Simulation summary

Nb2HgZn5 (P4/mmm), (112) surface; r²SCAN; r2SCAN-calculated energy of nondissociative adsorption of CH4: -0.40 eV
ScCu4Al (F-43m), (111) surface; r²SCAN; r2SCAN-calculated energy of nondissociative adsorption of CH4: -0.26 eV